DFT results

- Ag2Al2SeS3 (C2): B3LYP computed band gap Eg 3.12 eV
- CaGeTe2 (Pm): HSE06 computed smallest direct band-gap energy Eg,dir 1.39 eV
- rhombohedral MoCa3O6 (#148), (21-34) facet: r2SCAN surface energy σ 0.95 J/m2
- monoclinic Sn2Li2S3 (#12): r2SCAN+rVV10 bulk modulus 32 GPa
- orthorhombic ZnCdMg2S4 (#31): HSE06 net magnetic moment μ 0.00 μB/atom
- rhombohedral BiLuO3 (#161): HSE06 with spin-orbit coupling where it matters, over all directions electron band mass 0.90 m_e
- Pr5Pd2Bi (I4/mcm): r2SCAN+rVV10 bulk modulus 58 GPa
- Hf4NiIr (I422): r2SCAN formation energy per atom -0.54 eV per atom
- orthorhombic Ag2GeTeS2 (#44): r2SCAN+rVV10 bulk modulus 56 GPa
- TiMoB2 (Amm2), (001) surface: r2SCAN surface energy σ 3.46 J/m2
- D03 Ta3W (Fm-3m): r2SCAN bulk modulus 230 GPa
- orthorhombic Pt4Ho (#65): r2SCAN formation energy per atom -0.89 eV per atom
- tetragonal Zn2CdMgSe4 (#121): r2SCAN electronic dielectric permittivity εel (r2SCAN meta-GGA) 5.78
- Ca3Fe2Zr2SiO12 (I41/acd): r2SCAN, with HSE06's ε∞ static dielectric constant κ 14.4
- NaInCl4 (C2/m), start: r²SCAN: GW (G₀W₀@r2SCAN) computed band gap Eg 6.02 eV
- tetragonal Ti2Gd2O5Te2 (#139), (001) facet: r2SCAN surface energy σ 0.05 J/m2
- trigonal Sb4AsTe7 (#164): r2SCAN+rVV10 volume per atom 31.5 Å^3/atom
- orthorhombic Al2Zr (#65): r2SCAN volume per atom 18.0 Å^3/atom
- monoclinic NbNa2RbO4 (#11): r2SCAN formation energy per atom -2.35 eV per atom
- Cu2GaAlSe4 (I-4): r2SCAN with the gap of HSE06, with independent particles film k at 193 nm 1.55, film refractive index at 193 nm 2.51
- orthorhombic Cu3Ba2O5 (#65): r2SCAN+U maximum zone-center phonon frequency without the nonanalytic correction 576 cm⁻¹, fraction of the total IR intensity in the strongest line 25 %, integrated intensity of the strongest infrared band 1542 km/mol per formula unit, volume-normalized sum of all IR mode intensities 40.37 km/mol per Å³
- Sc3GeTe2 (R-3m): r2SCAN rigidity modulus 45 GPa, Young's modulus 110 GPa
- orthorhombic CdMg2SeS2 (#36): HSE06 computed smallest direct band-gap energy Eg,dir 3.39 eV, computed E_gap with SO coupling 3.32 eV
- Hf2Ta2Al3 (P6/mmm): r2SCAN, for the best-conducting or the mean polarisation (remark: above a zero of ε1 at 0.47 eV that is too damped to count) lowest plasmon energy ħω_p (highest-conductivity or averaged polarization) 18.71 eV